Computed values

PBEsol + Landauer transport gives Cl on Ti sites of the (101) twin boundary in the C54 polymorph of TiSi₂ (1.24 nm⁻² solute, setting a < b < c) (remark: the same calculation in r2SCAN missed its lab check on pure metals' clean boundaries; may not be converged) an impurity-induced excess boundary resistance (resistance × area) of 0.594 fΩ m², an AR of 1.56 fΩ m², an electron reflection coefficient R (mean) of 50.1 % and an area-normalised Landauer conductance, G/A of 0.3206 ×10¹⁵ S/m².
PW6B95-D3(BJ)//ωB97X-D3(BJ) predicts that the gas-phase reaction HfCpCl3 + SiH3NHSiH3 → Hf(N(SiH3)2)Cl3 + CpH (second reactant: a molecular model of an imide bridge; surface modeled: silicon nitride) (remark: not checked against measurements; another of the model's groups binds in the highest saddle, which may lie too low) has an enthalpy of the singlet transition state relative to the separated reactants at 298 K of 114.0 kJ mol⁻¹.
rev-vdW-DF2 gives the reaction cyclo[CH(SiI2)CHCHCHCH]* → cyclo[CH(SiI)CHCHCHCH]* + I* on Si-terminated TaSi2(10-12) (remark: not checked against measurements; the surface itself rearranges) a surface reaction energy ΔE, each adsorbate in its own cell of -0.46 eV.
RPBE//rev-vdW-DF2 gives the reaction HCl* → Cl* + H* on Ni/Si-terminated NiSi(010) (axes b < a < c) (remark: not checked against measurements) a surface reaction energy ΔE, each adsorbate in its own cell of -1.44 eV.
DD-r²SCAN gives a pair made of substitutional Au and substitutional C (Au(Si)–C(Si)) in diamond cubic Si (Fd3̄m, No. 227) (total magnetization (μB): 1 for q = 0, 2 for q = -1) (remark: the spin is unsure; such values missed their lab check) an energy released on relaxing charge state 0 from the equilibrium geometry of charge state -1 to its own of 0.10 eV, an electron–phonon coupling strength (Huang–Rhys factor) in charge state 0, from the geometry of charge state -1 of 5.0, an energy of the effective phonon mode at charge 0, 1D configuration coordinate for the 0/-1 transition of 20 meV, an energy released on relaxing charge state -1 from the equilibrium geometry of charge state 0 to its own of 0.11 eV, an electron–phonon coupling strength (Huang–Rhys factor) in charge state -1, from the geometry of charge state 0 of 5.1 and an energy of the effective phonon mode at charge -1, 1D configuration coordinate for the 0/-1 transition of 21 meV.
harmonic transition-state theory on rev-vdW-DF2 predicts that the reaction Ru(EtCp)2* → Ru(EtCp)* + (EtCp)* on Ru(10-15) precovered with 1.2 (EtCp) per nm² (surface cell area 1.69 nm²) (remark: this method missed its lab check on clean surfaces' barriers; an adsorbed state may be short-lived; may be too fast, as any rise to the separated fragments isn't counted) has a log10 of the forward rate constant in s⁻¹ at 200 °C of 12.5, a log10 of the forward rate constant in s⁻¹ at 300 °C of 12.5 and a log10 of the forward rate constant in s⁻¹ at 400 °C of 12.6.
r²SCAN-D4//PBE0-D3(BJ) predicts that the gas-phase reaction Zn(C2H5)(hfac) → ZnH(hfac) + C2H4 (hfac: hexafluoroacetylacetonate) (remark: the same calculation in ωB97M-V missed its lab check on main-group barriers) has an activation enthalpy at 298 K (one step) of 180.7 kJ mol⁻¹.
r2SCAN meta-GGA gives the Ni vacancy on the Al/Ni-terminated (211) surface of CsCl-type NiAl (bulk-terminated surface) (remark: this method missed its lab check on pure metals' adatoms; a lower path may exist) a migration energy E_m for motion across [011̄] of 2.44 eV and a diffusion activation energy normal to [011̄], including the defect formation energy, for the stoichiometric crystal at 300 °C of 2.66 eV.
optB88-vdW//rev-vdW-DF2 predicts that the reaction Rh(C2H5)F5* → Rh(C2H4)F5* + H* on Rh(111) (remark: the same calculation in rev-vdW-DF2 missed its lab check; further bonds break past the saddle) has an activation barrier relative to the adsorbed reactant of 1.01 eV.
r2SCAN meta-GGA predicts that polar orthorhombic (Pca21) Hf₀.₅Zr₀.₅O₂ with Sc on 3.12% of the cation sites and P on 3.12% of the cation sites (cell and ions relaxed to zero stress, single Hf₁₅Zr₁₅ScPO₆₄ SQS cell) (remark: not checked against measurements) has a lattice constant a of 5.277 Å, a b-axis lattice constant of 5.049 Å and a c-axis lattice parameter of 5.085 Å.
detailed balance with unit sticking on RPBE//rev-vdW-DF2 gives HCl adsorbate on the aluminum-terminated (001) face of θ-CuAl₂ (remark: the same calculation in rev-vdW-DF2 missed its lab check on binding energies; some starts fell apart, so it may be short-lived) a log10(k_d/s⁻¹) for desorption at 200 °C of 13.8, a log10(k_d/s⁻¹) for desorption at 300 °C of 13.8 and a log10(k_d/s⁻¹) for desorption at 400 °C of 13.8.
HSE06 hybrid DFT predicts that vanadium (V, which isn't a vacancy) on Si's site in alpha-quartz SiO2 (P3221) (charge -1, spin 1, about C2 symmetry, nucleus: Si with 4 O at 1.61 to 1.62 Å, 4.39 Å from the atom with the most spin, mean of 2 alike) has a Voronoi spin population of the atom of 0.000 electrons.
r²SCAN with semicore states predicts that a Zn atom (bonded to 4 O at 1.89 to 2.09 Å) in amorphous Ga-Zn-O with Ga:Zn = 1:2 (defect-free, melt-quenched sample 2) (remark: such values missed their lab check; a learned potential made the glass) has a ⁶⁷Zn NMR quadrupolar coupling parameter C_Q of -26.1 MHz.
r²SCAN with a full core hole predicts that an O atom (neighbours Ga at 1.84 Å (which has 4 O), Ga at 2.01 Å (5 O), In at 2.08 Å (6 O); 2.77 Å from the defect) at an O vacancy (charge +2; the missing O was bonded to 2 In and 1 Ga; nearest metals In at 2.1 Å, In at 2.4 Å, Ga at 2.6 Å, Ga at 3.6 Å and In at 3.7 Å) in amorphous In-Ga-O with In:Ga = 1:1 (convolved with a 1 eV broadening function, energies calibrated on the observed peak of ZnO) (remark: such values missed their lab check; a learned potential made the glass; includes a lasting rearrangement of the glass) has an oxygen K-edge XAS onset (0.25 Mb cross-section threshold) of 531.95 eV, an O K-edge XAS centroid (528–548 eV) of 538.86 eV, an O K-edge XAS peak position (1st of 4 peaks) of 534.4 eV, an O K-edge absorption peak energy (2nd of 4 peaks) of 538.2 eV, a position of the 3rd of 4 oxygen K-edge X-ray absorption peaks of 544.0 eV and a X-ray absorption peak energy E_p (O K edge, 4th of 4 peaks) of 546.5 eV.
optB88-vdW//rev-vdW-DF2 gives the CH₂CHCHCHO + O → CH₂CHCHCO + OH reaction with all species adsorbed on Ir(211) (remark: the same calculation in rev-vdW-DF2 missed its lab check; a much lower path may exist) an activation barrier with respect to the separately adsorbed reactants of 2.39 eV.
ωB97M-V//ωB97X-D3(BJ) gives the gas-phase dissociation AsH2(OSiMe3)⁻ → AsH2 + OSiMe3⁻ (remark: not checked against measurements) an E_diss at 0 K of 0.52 eV.
r²SCAN+rVV10 on rev-vdW-DF2 geometries predicts that an ordered monolayer of the phosphonic acid C11H25O3P (R-PO(OH)2 → RPO3H* + ½ H2, R = undecyl) on unfunctionalized TiN(100) (packing density 3.2 molecules/nm², 2 per supercell) (remark: this kind of calculation missed its lab check; such changes were mostly too negative) has a work-function modification Δϕ due to the coating of 0.45 eV.
ωB97M-V//ωB97X-D3(BJ) gives the gas-phase ion-pair formation e⁻ + YMe3 → YMe2⁺ + CH3⁻ + e⁻ (remark: not checked against measurements) a thermochemical threshold E_th(0 K) of 8.51 eV.
DFT (PBEsol) predicts that Si migration by the interstitial mechanism in monoclinic ZrO2 (P21/c) (path: the lowest for long-range travel within one plane, charge +4) (remark: not checked against measurements) has an E_mig of 2.17 eV, a migration volume (positive if pressure raises the barrier) of -7.1 Å³, a ∂E_m/∂ε_biax in the (001) plane, tensile strain positive of -74 meV/% and a strain derivative of the migration barrier for uniaxial stress along [100] (tensile strain positive) of 135 meV/%.
transition-state theory on optB88-vdW//r²SCAN+rVV10 gives the reaction BuCCH → C6H9* + H* (by C-H scission; BuCCH = 1-hexyne) on clean (110) surface of molybdenum (surface cell area 1.12 nm², p = 10 Pa) (remark: r2SCAN+rVV10 missed its lab check on sticking probabilities; assumes that the H is carried off) a log10 of the net rate per site in s⁻¹ at 150 °C, ignoring competing reactions of 1.6, a log10 of the net rate per site in s⁻¹ at 250 °C, ignoring competing reactions of 3.7, a log10 of the net rate per site in s⁻¹ at 350 °C, ignoring competing reactions of 4.3 and a log10 of the net rate per site in s⁻¹ at 450 °C, ignoring competing reactions of 4.3.
HISS + transition-state theory with a kT/h prefactor predicts that V_O defect in the interface region of a-HfO₂ on a-SiO₂ (0.8 Å into the amorphous SiO2 from interface 1, total charge +2, reaction: H in the O vacancy + H on a nearby anion → the vacancy + H2) (remark: one path at one site in one model; an end point may not be fully relaxed; may include a change elsewhere in the stack; more than one step, with one saddle converged; the products have a lower arrangement; not checked against measurements) has a log10 k_r (s⁻¹, ZPE-corrected, T = 125 °C) of -1.5 and a log10 k_r (s⁻¹, ZPE-corrected, T = 400 °C) of 4.6.
r²SCAN on r²SCAN+rVV10 geometries gives a Si atom (in F3Si; bonded to 3 F, and to N of the surface) of reacted SiF4 (split into F3Si (on Al and N) and F (on Al)) on clean (101̄0)-oriented AlN surface (adsorbed at an areal density of 1.08/nm²) (remark: other products may be lower) a Si Bader charge (ground state) of 3.20 e, an atoms-in-molecules (AIM) charge on Si with the core vacancy present and its charge counted of 3.35 e and an adsorbate's uptake of Bader electrons in response to core ionisation (overstates the charge transfer) of 0.45.
ωB97M-V/C-PCM//B3LYP-D4 predicts that aqueous-phase scission of the gallium–phosphorus bond in Ga(OH)₂(H₂O)-PH₂ (a molecular model for GaP) by the OH⁻ ion (hydrolytic pathway, 1 M etchant, 4 added explicit waters) (remark: this method missed its lab check; the change with temperature is unreliable; the vibrations don't confirm a saddle; the metal has fewer neighbors than in many solids, so may react far more easily than its film; the metal may hold too few waters; ωB97M-V's barriers on metals are below measured ones) has a log10(k_Eyring/s⁻¹) per bond at 80 °C with 1 mol/L etchant of -1.0.
ωB97M-V/SMD//B3LYP-D4 predicts that the aqueous reaction H2O + SiH(SiH3)2(SiH2OH) → SiH2(OH)2 + SiH2(SiH3)2 (undissociated molecules at 1 mol/L in pure water, no explicit solvent) (remark: checked against only a few measurements) has a ΔG_rxn at 25 °C of -109.7 kJ mol⁻¹ and an electronic reaction energy ΔE of -91.9 kJ mol⁻¹.
LAK on r²SCAN geometries predicts that an O atom (bonded to 1 In and 2 Ga at 1.85 to 2.15 Å) in amorphous In-Ga-Zn oxide (In:Ga:Zn = 2:2:1) (defect-free, quenched sample 3) (remark: such values missed their lab check; a learned potential made the glass) has a C_Q(¹⁷O) of 3.84 MHz.
r²SCAN+rVV10 predicts that initially clean bixbyite Y₂O₃(111) after adsorption of 3.1 HCl/nm² (1.94 nm² surface cell) (remark: a rebuilt layer, which a real surface needn't reach; from a provisional projection) has an avg. ICOHP (O–Y back bonds, intact), before modification, surface O binding 1 added H of -4.44 eV and a mean ICOHP of remaining oxygen–yttrium back bonds after the modification at surface O attached to 1 added H of -2.64 eV.
DFT-LDA predicts that perovskite CaHfO3 ((001) film at -3% biaxial strain, space group P21/m) (remark: not checked against measurements) has a computed electronic band gap of 4.35 eV.
r2SCAN meta-GGA predicts that Ba1 Si1 (Cmcm, No. 63) (geometry optimized at the r²SCAN level, axis convention c < a < b) has a resistivity–mean free path product for transport along a, constant-λ approximation of 102 ×10⁻¹⁶ Ω m², a (ρ₀λ)_b, constant mean free path of 147 ×10⁻¹⁶ Ω m², a ρ₀λ product along c (constant mean free path approximation) of 41.0 ×10⁻¹⁶ Ω m² and a constant-mean-free-path ρλ (harmonic mean over the three principal axes) of 73.1 ×10⁻¹⁶ Ω m².
ωB97M-V/SMD//B3LYP-D4 predicts that the third intermediate in the aqueous oxidation of the Ga-P bond of Ga(OH)2(H2O)-PH2 (a cluster model of GaP) by Br2 (3 further explicit waters, etchant at 1 mol/L, multistep oxidation; at this point: with the bond whole and a new group other than water on the metal after the oxidant has split) has a Wiberg bond order (WBO) of the gallium–phosphorus bond to the leaving group of 0.56, a net atomic charge of the gallium centre from intrinsic atomic orbitals of 1.07 e, a net atomic charge of the leaving P from IAO population analysis of 0.41 e and a Wiberg bond index of the newly formed Ga–Br bond of 0.49.
scalar-relativistic r²SCAN gives the Cd + Os system (two neutral atoms in free space) (most stable electronic state found) an E_HOMO at R = 1.5 Å of -4.43 eV, an E_HOMO at R = 1.6 Å of -4.58 eV, an E_HOMO at R = 1.8 Å of -3.87 eV, an E_HOMO at R = 2 Å of -4.30 eV, an E_HOMO at R = 2.2 Å of -4.48 eV and an E_HOMO at R = 2.4 Å of -4.58 eV.
DFT-LDA predicts that polar orthorhombic (Pca21) HfO2 with Sr on 3.12% of the cation sites and compensating vacancies on 1.56% of the O sites ((001) film at +1% biaxial strain, one quasi-random Hf31SrO63 cell, uniform polarization reversal with oxygen crossing the cation planes, through Pbcm) (remark: the same calculation in r2SCAN+rVV10 missed its lab check; real films switch at far lower fields) has an intrinsic coercive field from the maximum slope of the switching path, forward of 18.3 MV/cm and an ideal coercive field from the steepest point of the switching energy profile, backward of 18.2 MV/cm.
r2SCAN meta-GGA predicts that an extra Cl atom in amorphous MoN (in one cell, at the highest saddle of the easiest endless path, with nearby atoms Mo 2.24, Mo 2.32, Mo 2.41, Mo 2.43, N 2.44, N 2.47, N 2.56 Å away, without zero-point energy) (remark: not checked against measurements; for H in metallic glasses such barriers are mostly above the measured ones; a learned potential made the glass) has an energy barrier to permeation per permeating atom measured from gas-phase Cl₂ of 3.25 eV.